According to LAK on r2SCAN geometries, an O atom (bonded to 3 In and 1 Ga; 3.09 Å from the defect) at interstitial H (charge +1; as a hydroxyl; nearest metals Ga at 2.4 Å, In at 2.6 Å, In at 2.7 Å, In at 2.9 Å and In at 3.1 Å) in amorphous ternary oxide containing indium and gallium in a mole ratio of 3 to 1 (remark: such values missed their lab check; a learned potential made the glass) has a quadrupole coupling C_Q of ¹⁷O of 1.47 MHz.
According to DFT-r2SCAN, an O atom (bonded to 4 In; 3.65 Å from the defect) (the higher in coupling of 2 such) at interstitial H (charge -1; as a hydroxyl; nearest metals In at 2.5 Å, In at 2.6 Å, In at 2.6 Å, In at 2.7 Å and In at 3.0 Å) in amorphous In2O3 (remark: such values missed their lab check; a learned potential made the glass; it may ionize in a larger cell; metals trap two of the electrons, and in HSE06 such forms are almost never as stable as charge +1; includes a lasting rearrangement of the glass) has a quadrupole coupling C_Q of ¹⁷O of 1.75 MHz and a field-gradient asymmetry η of 0.77.